Computed values

PET-MAD-S 1.6 (machine-learned potential) predicts that ordered In0.5Ga1.5AsBi (space group #38) (remark: without LO-TO splitting) has a highest zone-center phonon frequency of 223 cm-1.

HSE06+D3(BJ) gives 2H-SnS2 (shear strain of +1.5% between the [1-100] and [0001] directions) a calculated smallest direct gap of 2.852 eV, an energy relative to the unstrained cell of 0.200 meV/atom and a shear stress of 0.197 GPa. As measured, unstrained SnS2 (CdI2 type, P-3m1) has a smallest direct gap of 2.88 eV (single crystal, forbidden direct transitions, optical absorption).